## 3C-SiC (F-43m, No. 216), Co_Si center
r2SCAN with HSE06 band edges results
remark: this method missed its lab check on levels
zero-phonon line for hole capture in charge state 0: 1.41 eV
Franck–Condon relaxation energy on hole trapping by the 0 charge state: 0.29 eV
average phonon energy ⟨ħω⟩ for hole trapping at a defect of charge 0: 79 meV
lower limit of the Huang-Rhys parameter for hole capture at q = 0: 3.6
classical NMP hole-capture barrier (initial charge state 0): 1.11 eV
spectral width of the emission at T = 300 K (h⁺ capture, initial q = 0): 0.37 eV